formula; symmetry; system; method; theoretical smallest valence-to-conduction band gap at the same k-point [eV]
CsKSnCl6; F-43m; -1.6% uniaxial strain along [001]; HSE06@PBE; 3.821
GeCO4; Cc; -; HSE06@PBE; 5.779
Al2Ga2P3As; Pm; at 1.5 GPa; GW (G0W0@PBE); 2.144
ScTaO4; P-4m2; -; HSE06; 4.363